Calculated properties

According to DD-r2SCANH, CaBeF$_{4}$ in I4$_{1}$/a has a DD-r2SCANH minimum direct gap minus fundamental gap of 0.02 eV.
According to DD-r2SCANH, zinc-blende AlN has a DD-r2SCANH minimum direct gap minus fundamental gap of 1.00 eV.
According to DD-r2SCANH, ScAl(BO3)2 in R-3 has a DD-r2SCANH minimum direct gap minus fundamental gap of 0.32 eV.
According to DD-r2SCANH with spin-orbit coupling, LiBeSb in F$\bar{4}$3m has a DD-r2SCANH minimum direct gap minus fundamental gap of 1.00 eV.
At the DD-r2SCANH with spin-orbit coupling level, CuPN$_{2}$ in R$\bar{3}$m shows a DD-r2SCANH minimum direct gap minus fundamental gap of 0.35 eV.
At the DD-r2SCANH with spin-orbit coupling level, YNbO$_{3}$ in Pca2$_{1}$ shows a DD-r2SCANH minimum direct gap minus fundamental gap of 0.02 eV.
At the DD-r2SCANH with spin-orbit coupling level, TiSn$_{2}$GeO$_{6}$ in R3m shows a DD-r2SCANH minimum direct gap minus fundamental gap of 0.59 eV.
According to DD-r2SCANH with spin-orbit coupling, RbNbO3 in Cc has a DD-r2SCANH minimum direct gap minus fundamental gap of 0.30 eV.
At the DD-r2SCANH with spin-orbit coupling level, Ag$_{2}$AlBSe$_{4}$ in I$\bar{4}$ shows a DD-r2SCANH minimum direct gap minus fundamental gap of 0.01 eV.
At the DD-r2SCANH with spin-orbit coupling level, InZn2PSe2 in R3m shows a DD-r2SCANH minimum direct gap minus fundamental gap of 0.00 eV.
At the DD-r2SCANH with spin-orbit coupling level, ZB GaAs shows a DD-r2SCANH minimum direct gap minus fundamental gap of 0.00 eV.
According to DD-r2SCANH with spin-orbit coupling, KNaTa$_{2}$O$_{6}$ in R3 has a DD-r2SCANH minimum direct gap minus fundamental gap of 0.00 eV.
According to DD-r2SCANH with spin-orbit coupling, KVWO$_{6}$ in Pnma has a DD-r2SCANH minimum direct gap minus fundamental gap of 0.00 eV.
At the DD-r2SCANH level, CaV$_{2}$O$_{6}$ in C2/m shows a DD-r2SCANH minimum direct gap minus fundamental gap of 0.10 eV.
According to DD-r2SCANH with spin-orbit coupling, Ca$_{2}$CrRe$_{2}$O$_{12}$ in P2$_{1}$ has a DD-r2SCANH minimum direct gap minus fundamental gap of 0.02 eV.
According to DD-r2SCANH with spin-orbit coupling, In(SeO$_{3}$)Cl in Pnma has a DD-r2SCANH minimum direct gap minus fundamental gap of 0.00 eV.
According to DD-r2SCANH with spin-orbit coupling, ordered ZnSe$_{0.5}$S$_{0.5}$ in P$\bar{4}$m2 has a DD-r2SCANH minimum direct gap minus fundamental gap of 0.00 eV.
According to DD-r2SCANH with spin-orbit coupling, K$_{3}$TaNb$_{2}$B$_{6}$O$_{18}$ in Pc has a DD-r2SCANH minimum direct gap minus fundamental gap of 0.06 eV.
At the DD-r2SCANH with spin-orbit coupling level, ordered Ga$_{2}$Te$_{1.75}$Se$_{1.25}$ in Pm shows a DD-r2SCANH minimum direct gap minus fundamental gap of 0.25 eV.
According to DD-r2SCANH with spin-orbit coupling, AgCu$_{2}$TaTe$_{4}$ in P$\bar{4}$2m has a DD-r2SCANH minimum direct gap minus fundamental gap of 0.66 eV.